low-density amorphous InGaZnO4 (4.75 g/cm³) with one O atom replaced by N, first shell of the O site before the defect is introduced: Ga at 1.80 Å, Zn at 1.91 and 2.10 Å by DFT (r2SCAN) (remark: a learned potential made the glass; not checked against measurements, and a related check on crystals missed; one site in one model) -> O-vacancy filling reaction energy vs. ½N2 (q_empty = 0, q_filled = -1, EF at CBM, favorable below zero) 0.71 eV, O-vacancy filling reaction energy vs. ½N2 (q_empty = +2, q_filled = -1, EF at CBM, favorable below zero) -0.88 eV
N_O in a-Ga2O3, at an O site with original Ga–O bond lengths of 1.86, 1.94, 2.05 and 2.08 Å by HISS (remark: a learned potential made the glass; not checked against measurements, and a related check on crystals missed; one site in one model) -> O-vacancy filling reaction energy vs. ½N2 (q_empty = 0, q_filled = -1, EF at CBM, favorable below zero) -1.21 eV, O-vacancy filling reaction energy vs. ½N2 (q_empty = +2, q_filled = -1, EF at CBM, favorable below zero) -2.83 eV
O-site N in amorphous In-Ga mixed oxide ([In]:[Ga] = 3:1), 3-fold O site, pre-defect bonds to In of 2.06/2.07/2.10 Å by HSE06 (relaxed in HSE06) (remark: a learned potential made the glass; not checked against measurements, and a related check on crystals missed; one site in one model) -> O-vacancy filling reaction energy vs. ½N2 (q_empty = +2, q_filled = -1, EF at CBM, favorable below zero) 2.31 eV
F on O's site in amorphous In-Ga-Zn oxide (In:Ga:Zn = 10:1:1), at an O site originally bonded to Zn at 1.97 Å, In at 2.13 Å, Ga at 2.15 Å, In at 2.21 Å by HISS (remark: a learned potential made the glass; not checked against measurements; one site in one model) -> O-vacancy filling reaction energy vs. ½F2 (q_empty = +2, q_filled = +1, EF at CBM, favorable below zero) -4.74 eV
fluorine substituting for oxygen in amorphous indium gallium zinc oxide (In:Ga:Zn = 1:3:6), O site, first coordination shell in the undefected structure: 2 Ga (1.82, 1.90 Å) + 1 Zn (2.02 Å) by HISS (remark: a learned potential made the glass; not checked against measurements; one site in one model) -> O-vacancy filling reaction energy vs. ½F2 (q_empty = 0, q_filled = +1, EF at CBM, favorable below zero) -4.15 eV, O-vacancy filling reaction energy vs. ½F2 (q_empty = +2, q_filled = +1, EF at CBM, favorable below zero) -5.43 eV
N on O's site in amorphous In-Zn oxide (In:Zn = 1:3), at an O site originally bonded to Zn at 1.92 Å, Zn at 1.96 Å, Zn at 1.99 Å, Zn at 2.02 Å by DFT (r2SCAN) (remark: a learned potential made the glass; not checked against measurements, and a related check on crystals missed; one site in one model; in a larger cell the conduction band may take its electrons) -> O-vacancy filling reaction energy vs. ½N2 (q_empty = 0, q_filled = -1, EF at CBM, favorable below zero) 1.31 eV, O-vacancy filling reaction energy vs. ½N2 (q_empty = +2, q_filled = -1, EF at CBM, favorable below zero) 2.41 eV
fluorine substituting for oxygen in amorphous indium gallium zinc oxide (In:Ga:Zn = 5:1:6), at an O site with original Zn–O bond lengths of 1.91, 1.93, 1.94 and 1.98 Å by HISS (remark: a learned potential made the glass; not checked against measurements; one site in one model) -> O-vacancy filling reaction energy vs. ½F2 (q_empty = 0, q_filled = +1, EF at CBM, favorable below zero) -4.53 eV, O-vacancy filling reaction energy vs. ½F2 (q_empty = +2, q_filled = +1, EF at CBM, favorable below zero) -5.58 eV
nitrogen substituting for oxygen in amorphous indium gallium zinc oxide (In:Ga:Zn = 1:4:1), O site, first coordination shell in the undefected structure: 2 Ga (1.81, 1.91 Å) + 1 In (2.12 Å) by hybrid DFT (HSE06) (remark: a learned potential made the glass; not checked against measurements, and a related check on crystals missed; one site in one model) -> O-vacancy filling reaction energy vs. ½N2 (q_empty = 0, q_filled = -1, EF at CBM, favorable below zero) -0.48 eV, O-vacancy filling reaction energy vs. ½N2 (q_empty = +2, q_filled = -1, EF at CBM, favorable below zero) 0.25 eV
N on O's site in amorphous In-Ga-Zn oxide (In:Ga:Zn = 1:1:2), at an O site originally bonded to Zn at 1.97 Å, In at 2.12 Å, In at 2.17 Å, In at 2.30 Å by hybrid DFT (HSE06) (remark: a learned potential made the glass; not checked against measurements, and a related check on crystals missed; one site in one model) -> O-vacancy filling reaction energy vs. ½N2 (q_empty = 0, q_filled = -1, EF at CBM, favorable below zero) 0.26 eV, O-vacancy filling reaction energy vs. ½N2 (q_empty = +2, q_filled = -1, EF at CBM, favorable below zero) 0.43 eV
Cl on O's site in amorphous In-Zn oxide (In:Zn = 2:1), at an O site originally bonded to Zn at 1.87 Å, In at 2.04 Å, Zn at 2.05 Å by hybrid DFT (HSE06) (remark: a learned potential made the glass; not checked against measurements; one site in one model) -> O-vacancy filling reaction energy vs. ½Cl2 (q_empty = 0, q_filled = +1, EF at CBM, favorable below zero) -1.72 eV, O-vacancy filling reaction energy vs. ½Cl2 (q_empty = +2, q_filled = +1, EF at CBM, favorable below zero) -2.58 eV
O-site F in amorphous In-Ga mixed oxide ([In]:[Ga] = 1:2), O site, first coordination shell in the undefected structure: 2 Ga (1.94, 1.97 Å) + 1 In (2.19 Å) by hybrid DFT (HSE06) (remark: a learned potential made the glass; not checked against measurements; one site in one model) -> O-vacancy filling reaction energy vs. ½F2 (q_empty = 0, q_filled = +1, EF at CBM, favorable below zero) -5.00 eV, O-vacancy filling reaction energy vs. ½F2 (q_empty = +2, q_filled = +1, EF at CBM, favorable below zero) -4.28 eV
O-site Cl in amorphous In-Zn mixed oxide ([In]:[Zn] = 1:1), at an O site with original In–O bond lengths of 2.08, 2.09, 2.26 and 2.33 Å by HISS (remark: a learned potential made the glass; not checked against measurements; one site in one model; includes a lasting rearrangement of the glass) -> O-vacancy filling reaction energy vs. ½Cl2 (q_empty = +2, q_filled = +1, EF at CBM, favorable below zero) -1.77 eV
F_O in a-In2O3, 3-fold O site, pre-defect bonds to In of 2.09/2.10/2.17 Å by DFT (r2SCAN) (remark: a learned potential made the glass; not checked against measurements; one site in one model) -> O-vacancy filling reaction energy vs. ½F2 (q_empty = 0, q_filled = +1, EF at CBM, favorable below zero) -5.54 eV, O-vacancy filling reaction energy vs. ½F2 (q_empty = +2, q_filled = +1, EF at CBM, favorable below zero) -4.44 eV
O-site N in amorphous In-Ga mixed oxide ([In]:[Ga] = 2:1), site-averaged by DFT (r2SCAN) (remark: a learned potential made the glass; not checked against measurements, and a related check on crystals missed; the sites that gave a value needn't be typical) -> O-vacancy filling reaction energy vs. ½N2 (q_empty = 0, q_filled = -1, EF at CBM, favorable below zero) 0.57 eV, O-vacancy filling reaction energy vs. ½N2 (q_empty = +2, q_filled = -1, EF at CBM, favorable below zero) 1.42 eV
fluorine substituting for oxygen in amorphous indium gallium zinc oxide (In:Ga:Zn = 2:1:3), first shell of the O site before the defect is introduced: Ga at 1.78 Å, Zn at 1.88 and 1.97 Å by DD-PBE0 (remark: a learned potential made the glass; not checked against measurements; one site in one model) -> O-vacancy filling reaction energy vs. ½F2 (q_empty = 0, q_filled = +1, EF at CBM, favorable below zero) -3.92 eV, O-vacancy filling reaction energy vs. ½F2 (q_empty = +2, q_filled = +1, EF at CBM, favorable below zero) -4.89 eV
fluorine substituting for oxygen in amorphous indium gallium zinc oxide (In:Ga:Zn = 4:1:1), 3-fold O site, pre-defect bonds to In of 2.08/2.12/2.13 Å by HSE06 (relaxed in HSE06) (remark: a learned potential made the glass; not checked against measurements; one site in one model) -> O-vacancy filling reaction energy vs. ½F2 (q_empty = 0, q_filled = +1, EF at CBM, favorable below zero) -4.62 eV, O-vacancy filling reaction energy vs. ½F2 (q_empty = +2, q_filled = +1, EF at CBM, favorable below zero) -4.30 eV